DFT results

reduced-density amorphous InGaZnO4 (ρ = 5.53 g cm⁻³), O atom (neighbours Zn at 2.00 Å (which has 4 O), Zn at 2.15 Å (3 O), In at 2.15 Å (5 O), In at 2.25 Å (5 O); 2.05 Å from the defect) at an O vacancy holding one H (charge -1; as H on metal; the missing O was bonded to 2 In and 1 Zn; nearest metals In at 2.0 Å, In at 2.1 Å, Zn at 2.7 Å, Zn at 3.5 Å and In at 3.6 Å)
functional: r2SCAN ΔSCF
remark: not checked against measurements; a learned potential made the glass; it may ionize in a larger cell; metals trap two of the electrons, and in HSE06 such forms are almost never as stable as charge +1; without the cell's charged background, about 0.2 eV higher per unit of positive charge
ΔEB(O 1s) with respect to the pristine-film O average: -0.95 eV